Simulation summary

[GGA-PBE] MnCu2 intermetallic (#164), (0001) surface plane, 12.5 Å film (remark: doubtful): surface energy per unit area = 1.6 J/m²